rev-vdW-DF2 predicts that the reaction TaHI4* + H* → TaI4* + H2* on Al-terminated Al3Ta(110) has a Ta-H distance in the transition state (breaking bond) of 2.48 Å, a H-H distance in the transition state (forming bond) of 1.05 Å, a magnitude of the transition state's imaginary frequency (rigid slab) of 1075 cm-1, a net Bader charge on the adsorbate in the transition state of -2.50 e and a zero-point correction to the forward barrier of -0.07 eV.